Simulation summary

When the gas-phase reaction SnCl3(NMe2) → SnCl2(NMe2) + Cl is calculated with PBE0-D3(BJ), the Sn-Cl internuclear distance to the outgoing ligand in the undissociated reactant is 2.319 Å, the overall Wiberg-Mayer bond order between the leaving ligand and the rest of the complex is 0.80, the inverse compliance constant of the breaking bond is 220 N/m, the Q_Bader(L), L = leaving ligand, reactant geometry is -0.56 e and the vertical electronic dissociation energy (unrelaxed fragments) is 350 kJ mol⁻¹.

When the gas-phase reaction SnHCl3 → SnHCl2 + Cl is calculated with PBE0-D3(BJ), the Sn-Cl internuclear distance to the outgoing ligand in the undissociated reactant is 2.302 Å, the overall Wiberg-Mayer bond order between the leaving ligand and the rest of the complex is 0.85, the inverse compliance constant of the breaking bond is 241 N/m, the Q_Bader(L), L = leaving ligand, reactant geometry is -0.55 e and the vertical electronic dissociation energy (unrelaxed fragments) is 373 kJ mol⁻¹.

We ran PBE0-D3(BJ) on the gas-phase reaction SnCl(OH)3 → Sn(OH)3 + Cl and found that its Sn-Cl internuclear distance to the outgoing ligand in the undissociated reactant is 2.307 Å, its overall Wiberg-Mayer bond order between the leaving ligand and the rest of the complex is 0.82, its inverse compliance constant of the breaking bond is 214 N/m, its Q_Bader(L), L = leaving ligand, reactant geometry is -0.57 e and its vertical electronic dissociation energy (unrelaxed fragments) is 376 kJ mol⁻¹.